DFT results

| Crystal | Symmetry | Theory | Remark | Mixing enthalpy with respect to P4/mmm Ba₂TiSnO₆ and P4/mmm Sr₂TiSnO₆ [meV/atom] |
|---|---|---|---|---|
| BaSrTiSnO6 | Pmmm | DFT-LDA | doubtful: it includes the strain energy of another functional's geometry | 2.644 |